| compound | symmetry | system | functional | specific surface energy [J/m2] |
|---|---|---|---|---|
| Zr2Al4C5 | No. 166 | (01-15) facet | r²SCAN | 1.71 |